Calculated properties

1. Al1 Ni1 [Pm-3m, cubic], strained along the (111) plane normal, no lateral cell relaxation: r²SCAN (remark: past the first instability in r2SCAN) interatomic distance of the most elongated Ni-Al neighbor pair at 33% strain in tension 3.295 Å, interatomic distance of the most elongated Ni-Al neighbor pair at 36% strain in tension 3.369 Å